With r2SCAN+rVV10, we obtain for a single O adatom on Ag(100) a nearest-neighbor Ag distance at the saddle point of the minimum-barrier hop of 2.03 Å, an adatom height at the transition state of the easiest hop, relative to the clean surface's outermost atom of 1.34 Å, an atoms-in-molecules (AIM) charge at the saddle point of the minimum-barrier hop of -0.90 e and an absolute Hirshfeld spin moment of the adatom at the saddle point of the easiest hop of 0.00 μB. With PBEsol on HSE06 geometries, we obtain for a germanium–nitrogen defect pair (GeLa–NO) in hexagonal La2O3 in P-3m1 (charge +1, spin 1/2, on the O site with 4 La at a mean 2.39 Å, about C1 symmetry, nucleus: La with 6 O at 2.35 to 2.75 Å and 1 N at 2.61 Å, 2.61 Å from the atom with the most spin) (remark: this charge is never the stable one; the isotropic part lacks core polarization) an isotropic part of the ¹³⁹La hyperfine tensor of -3.72 MHz and a b(¹³⁹La) (A∥ = a_iso + 2b) of 8.22 MHz. With PBEsol on r2SCAN geometries, we obtain for vacancy-assisted zinc migration in CMo in P-6m2 (Mo sublattice, paired with V_Mo, rich limits at the elemental references or the onset of spontaneous vacancy formation, other compounds not considered) (remark: the same calculation in r2SCAN missed its lab check; diffusion in real samples may be far faster) an Ea for diffusion, equilibrium cv, Mo-rich of 8.70 eV and an Ea for diffusion, equilibrium cv, C-rich of 8.25 eV. Calculations on an O atom (neighbours In at 2.10 Å (which has 6 O), In at 2.18 Å (6 O), In at 2.20 Å (4 O), In at 2.22 Å (6 O); 2.53 Å from the defect) at interstitial H (charge -1; as H on metal; nearest metals In at 1.8 Å, In at 2.3 Å, Ga at 2.5 Å, In at 3.2 Å and Ga at 3.5 Å) in amorphous In-Ga oxide (In:Ga = 2:1) with HSE06 ΔSCF on r2SCAN geometries (remark: not checked against measurements; a learned potential made the glass; usually not the lowest form at this charge; without the cell's charged background, about 0.2 eV higher per unit of positive charge) yield an O 1s core-level binding energy shift relative to the O average in the defect-free film of -0.68 eV. Calculations on a self-supporting film (orientation (100), thickness 1.16 nm) of Mo3Si in Pm-3n (9-atomic-layer film, mixed Mo–Si termination at each surface) with PBEsol on rescaled r2SCAN geometries (remark: not checked against measurements) yield a formation energy per atom relative to the bulk compound at 0 K (chemical potential of excess atoms taken from silicon in the diamond structure) of 0.388 eV/atom and a surface energy per nominal area at 0 K (excess atoms referenced to diamond-cubic Si) of 2.50 J m-2. Calculations on P on Se's site in zinc-blende ZnSe in F-43m (net spin 0 μB at charge +1 and 1 μB at charge 0) with DD-r2SCAN (remark: one vibration describes it poorly; such values missed their lab check) yield an effective phonon energy at charge +1, +1/0 configuration coordinate of 23 meV, a HR factor, q = 0, starting at the q = +1 geometry of 130 and an effective phonon energy at charge 0, +1/0 configuration coordinate of 19 meV. With RPBE//rev-vdW-DF2, we obtain for the reaction Ir(cod)(Cp)* + O* → Ir(Cp)* + cyclo[CH(O)CH2CH2CHCHCH2CH2CH]* on Ir(100) (cod: 1,5-cyclooctadiene) (remark: this method puts whole depositions too far uphill) a ΔrE for separately adsorbed species of -1.86 eV. Calculations on interstitial H in TiTaN2 in I41/amd (most stable site, H next to 2 Ta and 2 Ti and 4 N) with r²SCAN (remark: the real crystal is probably full of vacancies, unlike this ideal one) yield a lowest of the three local vibrational mode energies of H (host atoms fixed) of 172 meV, a second-lowest of the three local vibrational mode energies of H (host atoms fixed) of 186 meV and a vibrational quantum hν of H in a rigid host (stiffest of three modes) of 204 meV. With LAK on r2SCAN geometries, we obtain for a Zn atom (bonded to 4 O; 2.49 Å from the defect) at interstitial H (charge +1; as a hydroxyl; nearest metals Zn at 2.3 Å, Zn at 2.5 Å, Zn at 2.5 Å, Zn at 2.5 Å and In at 2.6 Å) in amorphous In-Zn mixed oxide with a molar In-to-Zn ratio of 1:3 (remark: such values missed their lab check; a learned potential made the glass) a ⁶⁷Zn C_Q of -15.7 MHz. Calculations on the band of the Mo-N stretch of N bonded to Mo and Si (mixed with the twist of NH2 bonded to two Si; Si-N stretch of N bonded to Mo and Si; one mode per cell) at the reacting site after the step N-MoF5* + N2H4 → N-MoF4(NHNH2)* + HF (earlier: MoF6 binds at N-H and loses F as HF; one surface proton had also moved) on β-Si3N4(0001) (NH2: 6.0 nm⁻², NH: 6.0 nm⁻²) (simulation cell of 1.5 nm²) with r2SCAN+rVV10 (remark: the product may have lower forms) yield an average length of the stretching bonds of 1.766 Å, a bond-projected interatomic force constant in Cartesian coordinates of 32.7 eV/Å² and a relative contribution of the named vibration to the band of 31 %. With PBEsol on HSE06 geometries, we obtain for a fluorine–lanthanum defect pair (FO–LaHf) in HfO4Zr in Pc (polar orthorhombic phase, Hf and Zr in alternate (001) planes, charge -1, spin 1/2, on the O site with 1 Hf and 2 Zr at a mean 2.11 Å, about C1 symmetry, nucleus: Zr with 6 O at 2.10 to 2.40 Å and 1 F at 2.16 Å, with the most spin) (remark: hardly checked against measurements for such a metal; the orbital term is left out, and may be large; the isotropic part lacks core polarization) a b(⁹¹Zr) (axial hf coupling, A∥ = a + 2b) of -12.1 MHz. With RPBE//r2SCAN+rVV10, we obtain for the ligand transfer F* + TiCl4 → Cl* + TiFCl3, which hands Cl to the added Zn atom (originally bonded to 5 F) on (110) ZnF2 with one additional ZnF2 unit (cell area 1.65 nm²) (remark: not checked against measurements; the product has a lower form) a reaction energy from the deepest bound state found to the separated products of -0.29 eV. With r²SCAN, we obtain for Ti-site Cu at the energy barrier top for 1/3[-12-10] shear on (10-10) in Ti in P63/mmc (remark: this method probably overstates the magnetism) a magnetic moment of Cu at the site nearest the fault plane of 0.05 μB and a μ(Cu) far from the fault of 0.00 μB. Calculations on the reaction AlH3(N(CH3)3)* → AlH2(N(CH3)3)* + H* on Al-terminated Al3Ta(110) precovered with 8.6 CH3O per nm² (A = 1.4 nm²) with optB88-vdW//rev-vdW-DF2 (remark: the same calculation in rev-vdW-DF2 missed its lab check on clean surfaces' barriers; the layer has a lower arrangement that the search missed; the surface itself rearranges; the layer rearranges into a higher form than its reference, and a lower one may exist; only an estimate, as no saddle converged; it binds differently on the clean surface; the clean surface's value is doubtful) yield a change in apparent activation energy relative to the clean surface, both measured from the gas phase of 1.32 eV. Calculations on the reaction O-AlMeCl* + H2O → O-AlCl(OH)* + CH4 (co-reactant's ligand exchange; following O-H* + AlMe2Cl → O-AlMeCl* + CH4; the grafted Al is bonded to one O and one OH of the surface) on monoclinic HfO2(-111) ALD starting surface with 2.3 terminal hydroxyls and 2.3 bridging hydroxyls (OH) per nm² (surface supercell of 1.31 nm²) with transition-state theory on ωB97M-V//r2SCAN+rVV10 (remark: r2SCAN+rVV10 missed its lab check on barriers; a higher saddle may lie on the way; a lower path may exist; the barrier may be largely the molecule's release from another site) yield a log10 r (r in s⁻¹ per free site), from the gas phase at 1 Torr and 400 °C of -2.1, a log10 of the rate constant in s⁻¹ from the adsorbed state at 100 °C of -12.3, a log10 of the rate constant in s⁻¹ from the adsorbed state at 200 °C of -6.9, a log10 of the rate constant in s⁻¹ from the adsorbed state at 300 °C of -3.5 and a log10 of the rate constant in s⁻¹ from the adsorbed state at 400 °C of -1.0. With ωB97M-V//ωB97X-D3(BJ), we obtain for the gas-phase ligand exchange GeH2(CH3)2 + Al(CH3)3 → GeH(CH3)3 + AlH(CH3)2 (remark: not checked against measurements) a H(TS) − H(separated reactants) at 298 K on the singlet (S = 0) surface of 94.1 kJ mol⁻¹. Calculations on layered hexagonal (held flat) Al0.75Sc0.25N with C on 4.17% of the anion sites and O on 4.17% of the anion sites (0 GPa, Al36Sc12C2N44O2 quasirandom supercell, single configuration) with HSE06 on r2SCAN+rVV10 geometries (remark: not checked against measurements) yield an energy above the wurtzite phase of 110.8 meV per formula unit. Calculations on the reaction NiI* + F* + SiI4(g) → NiI2* + SiFI3(g) at a top Ni atom (originally bonded to 5 F) on NiF2 (110) surface (cell area 1.20 nm²) with rev-vdW-DF2//r2SCAN+rVV10 (remark: not checked against measurements; its electronic state is in doubt) yield a reaction energy of ligand uptake of -0.15 eV. With r²SCAN, we obtain for an O atom (bonded to 2 In and 1 Ga at 1.89 to 2.24 Å) in amorphous InGaZnO_x (In/Ga/Zn molar ratio 4/1/1) (defect-free, melt-quenched sample 5) (remark: such values missed their lab check; a learned potential made the glass) a ¹⁷O quadrupolar coupling constant C_Q of 4.84 MHz and an asymmetry ηQ of the quadrupole coupling tensor of 0.57. With r2SCAN+rVV10 with HSE06 band edges, we obtain for an interstitial iron atom (Fe(i)) in 2H-MoTe2 (remark: a lower state may be missing; a further charge may be stable; a charge may not be stable) a lowest stable charge state q of -1 e. Calculations on AsIn in F-43m (under [111] uniaxial compressive stress) with r²SCAN yield a change in volume when compressed to 0.8% strain of -0.4 %, a change in volume when compressed to 2% strain of -1.1 %, a change in volume when compressed to 4% strain of -2.1 %, a change in volume when compressed to 6% strain of -3.1 %, a change in volume when compressed to 8% strain of -4.1 % and a change in volume when compressed to 10% strain of -5.1 %. Calculations on B(i) migration in Ni2Si in Pnma (slowest direction, parallel to [100]) with PBEsol + harmonic transition-state theory on rescaled r2SCAN geometries and vibrations (remark: not checked against measurements; most of the impurity would be trapped at vacancies, so a measured diffusivity would be lower; reaching this path from the most stable site may cost more) yield a log10 diffusivity (m²/s, T = 100 °C) of -19.9, a log10 diffusivity (m²/s, T = 400 °C) of -13.7, a log10 diffusivity (m²/s, T = 800 °C) of -10.8, an Arrhenius activation energy Ea of diffusion at 400 °C of 1.03 eV and a log₁₀[D₀/(m² s⁻¹)] at 400 °C of -6.0. Calculations on NH2NH adsorbed on Ru(10-15) in the presence of 1.8 preadsorbed ethylbenzene molecules per nm² (1.69 nm² cell, PhEt: ethylbenzene) with optB88-vdW//rev-vdW-DF2 (remark: the same calculation in rev-vdW-DF2 missed its lab check on clean surfaces; the clean surface was searched harder than the layer; the clean surface's cell may differ in width) yield a ΔE_ads relative to the clean surface (positive = weaker adsorption) of 0.33 eV. With r2SCAN+rVV10//rev-vdW-DF2, we obtain for the conversion of surface-bound cyclo[C(CH3)(SiCl2)CHCHCHCH] to surface-bound cyclo[C(CH3)(SiCl)CHCHCHCH] and one chlorine adatom on the scandium/silicon-terminated (010) face of ScSi (cell edges c < a < b) (remark: the same calculation in rev-vdW-DF2 missed its lab check; the saddle is mainly another motion than the bond's breaking; further bonds break past the saddle; the top lies below the separated reactants or products) an activation energy from the adsorbed reactant of 0.04 eV.